At the LDA level, the (110) surface of Pt (I4/mmm) (11.9 Å film) shows a density of states N(E) averaged over approximately EF ± 0.2 eV of 1.199 states/eV per atom.
According to r²SCAN+rVV10, Y2Cr2CSi2 (C2/m, #12) has a density of states N(E) averaged over approximately EF ± 0.2 eV of 0.362 states/eV per atom.
At the WC level, Ca2PdIn (P4/mmm, #123) shows a density of states N(E) averaged over approximately EF ± 0.2 eV of 0.488 states/eV per atom and an average Fermi velocity of 6.543 10⁵ m/s.
At the r²SCAN level, Ba2ZnIn (Fm-3m) shows a density of states N(E) averaged over approximately EF ± 0.2 eV of 0.793 states/eV per atom and an average Fermi velocity of 4.620 10⁵ m/s.
At the GGA-PBEsol level, a (110)-cut slab of MgCo3Al2 (approx. thickness 8 Å, In instead of the outermost Al) shows a density of states N(E) averaged over approximately EF ± 0.2 eV of 1.165 states/eV per atom, a spin polarisation near the Fermi level of -62.59 % and a maximum local spin moment of 0.796 μB.
At the WC level, CaAuAl (100) (P4/nmm, #129) (19.3 Å thick) shows a density of states N(E) averaged over approximately EF ± 0.2 eV of 0.516 states/eV per atom.
According to vdW-DF2, LaNi4Zn2 (101) (I4/mmm, #139) (11.7 Å thick) has a density of states N(E) averaged over approximately EF ± 0.2 eV of 0.626 states/eV per atom.
According to rev-vdW-DF2, an atomically thin sheet of ZrSnSSe3 (Pmn2_1, #31) (1-layer-thick film) has a density of states N(E) averaged over approximately EF ± 0.2 eV of 0.196 states/eV per atom.
At the HSE06 level, IrCu (010) (C2/m, #12) (8.0 Å thick) shows a density of states N(E) averaged over approximately EF ± 0.2 eV of 0.493 states/eV per atom.
At the HSE06 level, the (001) surface of CrNi2 (I4/mmm) (16.0 Å film) shows a density of states N(E) averaged over approximately EF ± 0.2 eV of 0.761 states/eV per atom.
At the HISS level, the (11-20) surface of PtNi2Cu3 (P-6m2) (5.2 Å film) shows a density of states N(E) averaged over approximately EF ± 0.2 eV of 0.192 states/eV per atom, a spin polarisation near the Fermi level of -2.52 % and a maximum local spin moment of 1.015 μB.
At the mBEEF level, a (001)-cut slab of Ba3Pd3Cu (film thickness ~15 Å, plane indexed on the ordered lattice, Pt replacing the outermost Pd atoms) shows a density of states N(E) averaged over approximately EF ± 0.2 eV of 0.294 states/eV per atom.
At the GGA-PBEsol level, NbMo4 (100) (I4/m, #87) (3.5 Å thick) shows a density of states N(E) averaged over approximately EF ± 0.2 eV of 1.076 states/eV per atom.
According to HSE12s, IrAl3 (Cmcm, #63) has a density of states N(E) averaged over approximately EF ± 0.2 eV of 0.172 states/eV per atom.
According to LDA, a (110)-cut slab of CuAl5 (approximately 9 Å thick, {111} in cubic notation, with magnesium replacing the outermost aluminum) has a density of states N(E) averaged over approximately EF ± 0.2 eV of 0.431 states/eV per atom.
According to r²SCAN, Sc2RuGeSi (C2/m, #12) has a density of states N(E) averaged over approximately EF ± 0.2 eV of 0.500 states/eV per atom.